Calculated properties

Ca2LaZn2Ga2 (R-3m) | MACE-MPA-0 (machine-learned potential) | modulus of rigidity (Hill average): 16.85 GPa | modulus of elasticity (Hill average): 39.44 GPa | C11: 83.74 GPa | C12: 18.41 GPa | C13: 16.14 GPa | C33: 10.13 GPa
Ti₄MoCo₃ (P4/mmm, No. 123), (110) slab, film 6.4 angstroms in thickness | DFT-PBEsol | density of states within about 0.2 eV of the Fermi energy: 1.007 states/eV per atom